Calculated properties

crystal	method	ΔH_298K for the reaction [eV]
reaction 5 Ti(CH3)2Cp2(g) + 13 SiCl4(g) + 36 H2(g) → Ti5Si3(s) + 10 cyclo[CH(SiH3)CHCHCHCH](g) + 5 C2H4(g) + 52 HCl(g)	CCSD(T) with measured sublimation enthalpies and rev-vdW-DF2's formation energy of the solid	48.07
reaction TaH3Cp2(g) + 2 SiH4(g) → TaSi2(s) + 2 CpH(g) + 9/2 H2(g)	CCSD(T) with measured sublimation enthalpies and rev-vdW-DF2's formation energy of the solid	-0.76